DFT results

bare (0001) β-Si<sub>3</sub>N<sub>4</sub>, surface Si atom (bonded to 3 N, and to Cl of the adsorbate; 0.3 Å below the adsorbate-free surface's top heavy atom; Si-N 1.70 to 1.76 Å, Si-adsorbate Cl 2.08 Å; one of 2 alike) beside intact adsorbed Si2Cl6, adsorption density 0.67 nm⁻² by r2SCAN ΔSCF on r2SCAN+rVV10 geometries (remark: its lab check passed, but had no case like this; the surface is metastable, as it has a lower form; partly dissociated, with a bond stretched by over 18%; at best metastable, as a reacted form is lower) -> E<sub>B</sub>(Si 2p3/2) (adsorbate-free surface E<sub>vac</sub> = 0, calibrated to one experimental line) 107.85 eV, Si 2p3/2 relative binding energy (substrate line set to zero) 1.04 eV, ΔBE_initial(Si 2p3/2) vs. substrate peak 1.10 eV, Si 2p3/2 final-state shift vs. the substrate line -0.06 eV